According to HSE06, chlorine replacing oxygen in α-quartz germanium oxide (remark: the host's gap may be too narrow; this method missed its lab check) has a (1+/1-) thermodynamic transition level above the valence band edge of 4.81 eV and a (1+/1-) thermodynamic transition level below the conduction band edge of 1.04 eV.
At the DD-RSH-CAM + a hydrogenic model with r2SCAN's band mass level, silicon replacing tellurium in α-germanium monotelluride (space group R3m, #160) (remark: spin-orbit coupling matters here, and is left out; this method missed its lab check) shows a (0/1-) thermodynamic transition level above the valence band edge of 0.00 eV, a (0/1-) thermodynamic transition level below the conduction band edge of 0.55 eV, a (1-/2-) thermodynamic transition level above the valence band edge of 0.00 eV and a (1-/2-) thermodynamic transition level below the conduction band edge of 0.55 eV.
At the DD-r2SCAN level, cadmium on a lattice site in elemental silicon (Si) (lowest-energy structure taken separately for each charge) (remark: the spin is unsure) shows a (0/1-) thermodynamic transition level above the valence band edge of 0.48 eV, a pressure coefficient of the (0/-1) transition level relative to the valence band maximum of -3 meV/GPa and a pressure dependence of the (0/-1) level depth below EC, d(EC − ET)/dP of -14 meV/GPa. Experiment gives Si (Fd-3m) a defect level above the valence band of 0.5 eV (for Cd, acceptor, substitutional, activation energy).
According to r2SCAN with HSE06 band edges, phosphorus replacing zirconium in orthorhombic ordered Hf0.5Zr0.5O2 (space group Cmmm, #65) (remark: the host's gap may be too narrow; this method missed its lab check) has a (1+/1-) thermodynamic transition level above the valence band edge of 3.48 eV and a (1+/1-) thermodynamic transition level below the conduction band edge of 1.82 eV.
At the HSE06 level, C on N's site next to O on N's site in wurtzite AlN (space group P63mc) (in its lowest form at each charge) (remark: its two charges lie on unlike sites or axes; not checked against measurements) shows a (1+/0) thermodynamic transition level above the valence band edge of 1.15 eV, a pressure coefficient of the (+1/0) transition level relative to the valence band maximum of 1 meV/GPa and a pressure dependence of the (+1/0) level depth below EC, d(EC − ET)/dP of 43 meV/GPa.
At the r2SCAN with HSE06 band edges level, As on B's site in BN (space group F-43m) (remark: an unsure finite-size correction; the host's gap may be too narrow) shows a (2+/1+) thermodynamic transition level above the valence band edge of 3.98 eV and a (2+/1+) thermodynamic transition level below the conduction band edge of 1.81 eV.
According to HSE06, Zn on Li's site in ferroelectric LiTaO3 (space group R3c) (remark: a less sure level; may be too deep; the host's gap is unsure; this method missed its lab check) has a (1+/0) thermodynamic transition level above the valence band edge of 5.24 eV and a (1+/0) thermodynamic transition level below the conduction band edge of 0.24 eV.
At the r2SCAN level, Zn on Si's site in 3C-SiC (space group F-43m) (in its lowest form at each charge) (remark: not checked against measurements) shows a (1-/2-) thermodynamic transition level above the valence band edge of 1.06 eV, a pressure coefficient of the (-1/-2) transition level relative to the valence band maximum of 3 meV/GPa and a pressure dependence of the (-1/-2) level depth below EC, d(EC − ET)/dP of -6 meV/GPa.
At the r2SCAN with HSE06 band edges + a hydrogenic model with r2SCAN's band mass level, fluorine replacing oxygen in cubic strontium titanium oxide (remark: the host's gap is unsure; this method missed its lab check) shows a (1+/0) thermodynamic transition level above the valence band edge of 3.33 eV and a (1+/0) thermodynamic transition level below the conduction band edge of 0.00 eV.
According to rev-vdW-DF2, intralayer Ni interstitial in free-standing monolayer 2H-MoS2 (remark: the same atoms are lower as another defect; such values missed their lab check) has a (1+/0) thermodynamic transition level above the valence band edge of 0.07 eV, a (1+/0) thermodynamic transition level below the conduction band edge of 1.66 eV and a CTL (+1/0) w.r.t. vacuum of -6.09 eV.
At the rev-vdW-DF2 level, an adatom of Al on free-standing monolayer 2H-MoSe2 (remark: depends on the cell's size; such values missed their lab check) shows a (1+/0) thermodynamic transition level above the valence band edge of 1.08 eV, a (1+/0) thermodynamic transition level below the conduction band edge of 0.41 eV and a CTL (+1/0) w.r.t. vacuum of -4.45 eV.
At the r2SCAN with HSE06 band edges level, the manganese interstitial in alpha-trisilicon tetranitride (remark: a lower state may be missing; less sure for a partly filled d or f shell; the host's gap may be too narrow) shows a (2+/1+) thermodynamic transition level above the valence band edge of 3.37 eV, a (2+/1+) thermodynamic transition level below the conduction band edge of 2.77 eV, a (1+/0) thermodynamic transition level above the valence band edge of 4.48 eV and a (1+/0) thermodynamic transition level below the conduction band edge of 1.65 eV.
According to HSE06, platinum replacing zinc in rhombohedral IGZO (ZnInGaO4) (space group R3m, #160) (remark: spin-orbit coupling matters here, and is left out; less sure for a partly filled d or f shell; the host's gap may be too narrow) has a (2+/1+) thermodynamic transition level above the valence band edge of 1.22 eV, a (2+/1+) thermodynamic transition level below the conduction band edge of 1.81 eV, a (1+/0) thermodynamic transition level above the valence band edge of 2.13 eV and a (1+/0) thermodynamic transition level below the conduction band edge of 0.91 eV.
According to r2SCAN with HSE06 band edges, chromium replacing gallium in monoclinic gallia (Wyckoff letter i, multiplicity 4, bonded to 6 O, mean bond length 2.00 Å) (remark: less sure for a partly filled d or f shell; the host's gap may be too narrow; this method missed its lab check) has a (1+/0) thermodynamic transition level above the valence band edge of 1.68 eV and a (1+/0) thermodynamic transition level below the conduction band edge of 2.51 eV.
According to DD-RSH-CAM, arsenic replacing oxygen in tetragonal zirconium oxide (ZrO2) (space group P42/nmc, #137) (remark: this method missed its lab check) has a (1+/1-) thermodynamic transition level above the valence band edge of 4.29 eV and a (1+/1-) thermodynamic transition level below the conduction band edge of 2.37 eV.
According to DD-RSH-CAM, platinum replacing aluminum in CuAu-ordered Ga0.5Al0.5As (atomically ordered alloy) (remark: spin-orbit coupling matters here, and is left out; less sure for a partly filled d or f shell) has a (1+/0) thermodynamic transition level above the valence band edge of 0.46 eV, a (1+/0) thermodynamic transition level below the conduction band edge of 1.58 eV, a (0/1-) thermodynamic transition level above the valence band edge of 0.85 eV, a (0/1-) thermodynamic transition level below the conduction band edge of 1.18 eV, a (1-/2-) thermodynamic transition level above the valence band edge of 1.61 eV and a (1-/2-) thermodynamic transition level below the conduction band edge of 0.43 eV.